(101) surface of α-cristobalite SiO₂ with 4.9 Q³ silanols/nm², band of the torsion of OH bonded to Si (one mode per cell) at the reacting site after the step O-H* + SiMe3(OMe) → O-SiMe2(OMe)* + CH4, 1.6 nm² cell
functional: rev-vdW-DF2
remark: not checked against measurements; the product may have lower forms; less sure, as it couples to atoms that were held
IR intensity per cell with the field normal to the surface: 4.2 km/mol

β-Si₃N₄(0001) with surface densities of 6.0 nm⁻² for NH₂ and 6.0 nm⁻² for NH, band of the symmetric N-H stretch of weakly hydrogen-bonded NH2 bonded to Si (one mode per cell) at the reacting site before the step N-HfCl(NH2)2* + NH3 → N-Hf(NH2)3* + HCl (earlier: HfCl4 binds at N-H and loses Cl as HCl, then NH3 replaces the grafted group's Cl with NH2, releasing HCl (twice)), 1.5 nm² cell
functional: r2SCAN+rVV10
remark: not checked against measurements
IR intensity per cell with the field normal to the surface: 1.7 km/mol

amorphous InGaZnO₄ surface carrying 6.9 × 10¹⁴ OH/cm², band of the bend of OH bonded to Ga and In (mixed with the W-F stretch of F bonded to W; the 4th highest in wavenumber of 4 such; one mode per cell) at the reacting site after the step O-H* + O-WF5* → (O)2WF4* + HF (earlier: WF6 binds at O-H and loses F as HF), 1.2 nm² cell
functional: PBEsol
remark: not checked against measurements; one small patch, and a learned potential made the glass; the product may have lower forms; rough, from few k-points
absolute IR intensity A per cell (E ∥ surface, both directions summed): 120 km/mol

otherwise H-covered Si(110), band of the Ge-Si stretch of SiH2 bonded to Cl and Ge (one mode per cell) at the reacting site after the step SiH2Cl2(g) → SiH2Cl* + Cl* (at two bonded surface atoms (bare Ge and bare Ge)), 1.3 nm² cell
functional: PBEsol
remark: not checked against measurements; the product may have lower forms; less sure, as it couples to atoms that were held
IR intensity per cell with the field normal to the surface: 0.0 km/mol